Simulation summary

Task: estimate the DFT-LDA result for Ga₂SbBi [P4mm, no. 99].
Answer: cell volume per atom 24.9 A^3/atom